DFT results

1. BaGeSb (P-6m2, no. 187): r²SCAN+rVV10 reflectivity at 450 nm 49 %, reflectivity at 550 nm 39 %, reflectivity at 633 nm 35 %, reflectivity at 650 nm 34 %
2. AlBeNa4Si4O12Cl (I-4, no. 82): r²SCAN shifted to the HSE06 gap RI (long-wavelength limit) 1.49, optical permittivity ε_opt 2.22, index of refraction at 589 nm 1.50, birefringence in the long-wavelength limit 0.011, Δn at 589 nm 0.012, Abbe no. 71; vs experimental value: refractive index = 1.5 (tugtupite, at 589 nm, mean index), size of the birefringence = 0.006 (tugtupite, natural mineral)
3. MgYCa2 (P4mm, no. 99): DFT-r2SCAN ρ 2.30 g/cm³
4. Y2CaO2 (I4/mmm, no. 139): r²SCAN+rVV10 reflectivity at 450 nm 10 %, reflectivity at 550 nm 48 %, reflectivity at 633 nm 51 %, reflectivity at 650 nm 51 %